First-principles data

Compound; Functional; Remark; Energy barrier for the surface reaction from the adsorbed initial state [eV]; ETS − E(gas-phase reactant) [eV]
H2_ad → 2 H_ad on Mo(110); optB88-vdW//rev-vdW-DF2; "the same calculation in rev-vdW-DF2 missed its lab check; it probably has a faster way to split"; 0.09; -0.27